Computed values

Compound	Symmetry	Theory	Result
In5Pd2Zr4	P2/m, monoclinic	DFT-r2SCAN	⟨V_Bader⟩(Zr) 16.4 Å3; ⟨V_Bader⟩(Pd) 21.1 Å3; ⟨V_Bader⟩(In) 24.8 Å3
KSrRhO3	C2/m	DFT-r2SCAN	ΔH_f -1.79 eV atom⁻¹
NiUCl6	C2/m	r2SCAN+U+rVV10	nickel site moment 1.68 μ_B; uranium site moment -1.85 μ_B
CrMnGaC	P-3m1	DFT-r2SCAN	distance between the nearest chromium and carbon atoms 1.99 Å; distance between the nearest manganese and carbon atoms 2.00 Å; distance between the nearest manganese and gallium atoms 2.63 Å